Simulation summary

[r²SCAN] Zn-site Al with added H close to the a-HfO2/a-InGaZn4O7 interface, 0.1 Å into the amorphous InGaZn4O7 from interface 1 (remark: one site in one model; shallow levels aren't counted): stable charge across the gap of amorphous InGaZn4O7 = 2 e